Calculated properties

| Compound | Space group | Case | Method | Adsorption energy of O by BEEF-vdW [eV] |
|---|---|---|---|---|
| Mo3Se4 | P63/m | (10-10) surface, slab: large | BEEF-vdW, on RPBE's structures | -1.72 |
| BaCrN2 | P4/nmm | (001) surface, slab: large | BEEF-vdW, on RPBE's structures | -0.44 |